V2WFe4Ga in Pmmm | DFT (r2SCAN) (remark: doubtful: the cell and its end members may not have kept one structure) | mixing energy relative to V3Fe4Ga and W3Fe4Ga in the Pmmm structure -4.140 meV/atom